Simulation summary

dissociation of Pt(CO)3(NH3)⁺ into Pt(CO)3 and NH3⁺ in the gas phase
functional: ωB97M-V//ωB97X-D3(BJ)
remark: not checked against measurements
dissociation energy at 0 K: 2.92 eV

gas-phase dissociation SnCl2(thf)⁺ → SnCl(thf) + Cl⁺, thf: tetrahydrofuran
functional: ωB97M-V//ωB97X-D3(BJ)
remark: not checked against measurements
dissociation energy at 0 K: 8.59 eV

RhH(PF3)⁺ formation via neutral loss of PF3 from RhH(PF3)2⁺ in the gas phase
functional: ωB97M-V//ωB97X-D3(BJ)
remark: not checked against measurements
dissociation energy at 0 K: 1.42 eV

gas-phase dissociation AlMe(SH)⁺ → Al(SH) + CH3⁺
functional: ωB97M-V//ωB97X-D3(BJ)
remark: not checked against measurements
dissociation energy at 0 K: 4.77 eV